Calculated properties

Calculations on Bi substituting for S in orthorhombic AgCNS [Pnnm] (1 in 8) with DFT (LDA) (remark: doubtful: it includes the strain energy of another functional's geometry) yield a substitution energy of 2.13 eV. With r2SCAN+SOC, we obtain for the P_Te defect (site 1 of 3) in Cd2Hg2STe3 [Pmm2] (on 1 of 12 sublattice sites) (remark: doubtful: it includes the strain energy of another functional's geometry) a substitution energy of 1.19 eV. Calculations on Cd substituting for Bi (site 1 of 3) in AgBi3S5 [C2/m] (1 in 18) with MS1 (remark: doubtful: it includes the strain energy of another functional's geometry) yield a substitution energy of -0.07 eV. With DFT-r2SCAN, we obtain for the Pb_Hf defect in Hf6CN [P-31c] (on 1 of 24 sublattice sites) a substitution energy of 1.98 eV. With DFT-r2SCAN, we obtain for I substituting for Br in Cs2TlTiBr6 [I4/mmm] (1 in 18) (remark: doubtful: it includes the strain energy of another functional's geometry) a substitution energy of 0.11 eV. Calculations on the Ga_Ta defect (6-fold site) in epsilon-TaN [P-62m] (on 1 of 18 sublattice sites) with PET-OMat-S (machine-learned potential) yield a substitution energy of 4.11 eV. Calculations on the Se_S defect in Zr2AgS4 [Fd-3m] (on 1 of 32 sublattice sites) with DFT-PBEsol yield a substitution energy of 0.50 eV. Calculations on the Ga_Si defect in TiSiC2 [P6_3mc] (on 1 of 8 sublattice sites) with AM05 (remark: doubtful: it includes the strain energy of another functional's geometry) yield a substitution energy of 2.11 eV. Calculations on the F_O defect (site 2 of 3) in Ba2Ir3O8 [C2/m] (on 1 of 16 sublattice sites) with DFT-PBEsol yield a substitution energy of -0.42 eV. Calculations on the Mg_Li defect (site 3 of 3) in Li3TaO4 [P2/c] (on 1 of 12 sublattice sites) with DFT-PBEsol yield a substitution energy of 1.15 eV. With MACE-MPA-0+D3(BJ) (machine-learned potential), we obtain for P substituting for O (5-fold site) in Ba2LaNbO6 [C2/m] (1 in 24) a substitution energy of 6.24 eV. Calculations on the C_O defect in rutile PbO2 (on 1 of 16 sublattice sites) with mBEEF (remark: doubtful: it includes the strain energy of another functional's geometry) yield a substitution energy of 6.72 eV. Calculations on Zn substituting for Al (site 2 of 3) in GaAl3As4 [P3m1] (1 in 12) with DFT-r2SCAN yield a substitution energy of 1.30 eV. Calculations on the In_Zn defect (7-fold site) in La2Zn6Ge3 [P-62m] (on 1 of 18 sublattice sites) with DFT-HSE06 yield a substitution energy of 0.63 eV. With PBEsol+D3(BJ), we obtain for the Pb_In defect (site 2 of 4) in In4Ga2AsSb5 [P3m1] (on 1 of 12 sublattice sites) (remark: doubtful: it includes the strain energy of another functional's geometry) a substitution energy of 0.91 eV. With MACE-MPA-0 (machine-learned potential), we obtain for Pb substituting for Mo in Mo2C [P-31m] (1 in 18) a substitution energy of 3.78 eV. With DFT-HSE06, we obtain for the Be_Ga defect (site 2 of 3) in InGa5PAs5 [P2] (on 1 of 10 sublattice sites) (remark: doubtful: it includes the strain energy of another functional's geometry) a substitution energy of 1.07 eV. With r2SCAN+rVV10, we obtain for Ga substituting for Si in La2Ni2GeSi [P4mm] (1 in 4) a substitution energy of 0.43 eV. With SG4, we obtain for the Al_Zn defect (next to 1 Se and 3 Te) in HgZn3SeTe3 [Amm2] (on 1 of 12 sublattice sites) (remark: doubtful: it includes the strain energy of another functional's geometry) a substitution energy of 0.65 eV. With DFT-r2SCAN, we obtain for the Cu_Mg defect (10-fold site) in BaMg9Al3 [C2/m] (on 1 of 36 sublattice sites) (remark: doubtful) a substitution energy of -0.11 eV. Calculations on the Bi_Sn defect in SrMg6Sn2 [P4/mmm] (on 1 of 8 sublattice sites) with DFT-PBEsol yield a substitution energy of 0.03 eV. Calculations on the I_Te defect (next to 1 Bi and 5 Sn) in Sn4BiTe5 [I4/m] (on 1 of 15 sublattice sites) with BEEF-vdW (remark: doubtful: it includes the strain energy of another functional's geometry) yield a substitution energy of 0.14 eV. Calculations on Se substituting for O (site 1 of 4) in GaNbO4 [C2/m] (1 in 24) with DFT-HSE06 yield a substitution energy of 5.08 eV. With PET-OMAD-S (machine-learned potential), we obtain for the Ru_Cd defect in CdCN2 [R-3m] (on 1 of 8 sublattice sites) a substitution energy of 1.66 eV.